First-principles data

| compound | space group | theory | calculated least direct gap [eV] |
|---|---|---|---|
| Rb₂Pd₃Se₄ | No. 70 | HSE06 | 1.79 |